DFT results

| compound | symmetry | system | method | remark | mean size of an atom's magnetic moment [μB] | largest size of an atom's magnetic moment [μB] |
|---|---|---|---|---|---|---|
| copper (Cu) | Fm-3m | random distribution of Co on the Cu sublattice, 2.9 per 100 host sites, ferromagnetic initial configuration | LDA on PBEsol geometries | a cell was relaxed with other moments than it ended with | 0.03 | 1.26 |
| molybdenum disilicide (MoSi2) | I4/mmm | chemical (antisite) disorder, LRO parameter η = 0.50 (η = 1 perfectly ordered, η = 0 random), spins initialized parallel | r²SCAN on PBEsol geometries | the lattice partly rebuilt itself on relaxing; a cell changed shape, which a film might not allow; this functional tends to overestimate metals' moments; relaxed without spin | 0.00 | 0.00 |